First-principles data

Pd5Pt5Al2 (space group C2/m, no. 12) by r2SCAN -> states at the Fermi level 0.70 per eV per atom
SrPtSbO6 (space group P312, no. 149) by r2SCAN -> states at the Fermi level 0.56 per eV per atom